Within PBEsol, the band of the bend of OH bonded to Ga (one mode per cell) at the reacting site before the step O-SnMe3* + H2O → O-SnMe2(OH)* + CH4 (earlier: SnMe4 binds at O-H and loses Me as CH4) on a-InGaZnO₄ surface at a coverage of 6.9 OH/nm² (supercell cross-section 1.2 nm²) (remark: not checked against measurements; one small patch, and a learned potential made the glass; rough, from few k-points) is found to have an infrared band strength per cell, summed over the two in-plane axes of 90 km/mol.

Within PBEsol, the band of the antisymmetric C-H stretch of CH3 bonded to N (the lower in wavenumber of 2 such; one mode per cell) at the reacting site after the step O-HfCl3* + MeNH2 → O-HfCl2(NHMe)* + HCl (earlier: HfCl4 binds at O-H and loses Cl as HCl) on α-cristobalite SiO₂(101) surface with 4.9 single silanol groups per nm² (supercell cross-section 1.6 nm²) (remark: not checked against measurements; another conformer than in r2SCAN+rVV10; the product may have lower forms; rough, from few k-points) is found to have an infrared band strength per cell, summed over the two in-plane axes of 18 km/mol.

Within PBEsol, the band of the symmetric Mo-O stretch of O bonded to Mo and two Sn (one mode per cell) at the reacting site after the step MoO2Cl2 → MoO2Cl* + Cl* on bare rutile SnO2(110) (1.3 nm² cell) (remark: not checked against measurements; the product may have lower forms) is found to have an infrared intensity I_⊥ (per cell, field perpendicular to the surface plane) of 43 km/mol.

The band of the up-and-down vibration of H bonded to three Ir (one mode per cell) at the reacting site before the step F* + H* → HF (earlier: HF dissociates at a bond to H) on bare (111)-oriented Ir (supercell cross-section 1.0 nm²) was studied in PBEsol (remark: not checked against measurements), where its infrared intensity I_⊥ (per cell, field perpendicular to the surface plane) equals 0.3 km/mol.

The band of the antisymmetric N-C stretch of CH3 bonded to N (mixed with the rock of CH3 bonded to N; the lower in wavenumber of 2 such; 2 modes per cell) at the reacting site after the step Ti(NMe2)4 → Ti(NMe2)3* + NMe2* on Ru(0001), with a quarter layer of O in hcp hollows (2×2) (1.0 nm² cell) was studied in r2SCAN+rVV10 (remark: not checked against measurements; the product may have lower forms), where its infrared intensity I_⊥ (per cell, field perpendicular to the surface plane) equals 0.1 km/mol.

The band of the free N-H stretch of hydrogen-bonded NH2 bonded to Si (the lower in wavenumber of 2 such; one mode per cell) at the reacting site before the step N-H* + N-Hf(NH2)3* → (N)2Hf(NH2)2* + NH3 (earlier: HfCl4 binds at N-H and loses Cl as HCl, then NH3 replaces the grafted group's Cl with NH2, releasing HCl (three times)) on β-Si₃N₄(0001) with surface densities of 6.0 nm⁻² for NH₂ and 6.0 nm⁻² for NH (supercell cross-section 1.5 nm²) was studied in PBEsol (remark: not checked against measurements), where its infrared intensity I_⊥ (per cell, field perpendicular to the surface plane) equals 0.0 km/mol.

The band of the C-H stretch of CH bonded to two C and W (the highest in wavenumber of 3 such; 2 modes per cell) at the reacting site after the step aniline → NHPh* + H* (aniline dissociates at a bond to H) on bare (110)-oriented W (supercell cross-section 1.1 nm²) was studied in rev-vdW-DF2 (remark: not checked against measurements; the product may have lower forms), where its infrared intensity I_⊥ (per cell, field perpendicular to the surface plane) equals 0.7 km/mol.

Within PBEsol, the band of the bend of SH bonded to Ge and Hf (the lower in wavenumber of 2 such; one mode per cell) at the reacting site after the step S-H* + HfCl4 → S-HfCl3* + HCl on SH/H-terminated Ge(100)-(2×1) (one of each per dimer, all SH on the same side of the dimer row) (supercell cross-section 1.3 nm²) (remark: not checked against measurements; the product may have lower forms; rough, from few k-points) is found to have an infrared band strength per cell, summed over the two in-plane axes of 72 km/mol.

Within rev-vdW-DF2, the band of the Si-H stretch of SiH bonded to three Si (2 modes per cell) beside the reacting site before the step Ga(CH3)3(g) → Ga(CH3)2* + CH3* (at two bonded surface atoms (bare Si and bare Si)) on Si(110) covered with hydrogen except at the reacting site (supercell cross-section 1.3 nm²) (remark: not checked against measurements) is found to have an infrared intensity I_⊥ (per cell, field perpendicular to the surface plane) of 15 km/mol.

Within PBEsol, the band of the bend of SH bonded to Zn (one mode per cell) at the reacting site before the step S-H* + MoO2Cl2 → S-MoO2Cl* + HCl on zinc-blende ZnS(110) with 1 ML of H₂S (one per surface Zn), one-third dissociated into SH and H (supercell cross-section 1.2 nm²) (remark: not checked against measurements) is found to have an infrared intensity I_⊥ (per cell, field perpendicular to the surface plane) of 2.1 km/mol.

Within rev-vdW-DF2, the band of the antisymmetric deformation of CH3 bonded to Si (6 modes per cell) at the reacting site after the step SiMe3(NMe2) → SiMe3* + NMe2* on bare (111)-oriented Al (supercell cross-section 1.1 nm²) (remark: not checked against measurements; the product may have lower forms) is found to have an infrared intensity I_⊥ (per cell, field perpendicular to the surface plane) of 2.3 km/mol.

The band of the bend of CH bonded to two C and Ru (mixed with the C-C stretch of CH bonded to two C and Ru; the highest in wavenumber of 5 such; 2 modes per cell) at the reacting site after the step O-H* + RuCp2 → O-Ru(C5H5)* + CpH on hydroxylated α-Al2O3(0001), with 15.3 bridging OH per nm² (1.4 nm² cell) was studied in PBEsol (remark: not checked against measurements; the product may have lower forms; rough, from few k-points), where its infrared band strength per cell, summed over the two in-plane axes equals 0.3 km/mol.